| Compound | Symmetry | Theory | Result |
|---|---|---|---|
| CsK2I3 | P-3m1 | TASK | hole conductivity effective mass (directional harmonic mean) 1.763 m0 |
| double perovskite Ba2MgWO6 | Fm-3m | PET-OMAD-S+D3(BJ) (machine-learned potential) | Hill shear modulus 86.30 GPa; Young's modulus (Voigt–Reuss–Hill average) 214.5 GPa; Poisson's ratio (Voigt–Reuss–Hill average) 0.243; longitudinal sound speed in the polycrystalline material 5.841 km s⁻¹; transverse acoustic velocity v$_T$ in polycrystalline form 3.404 km s⁻¹; elastic Debye temperature θ$_D$ 479.3 K |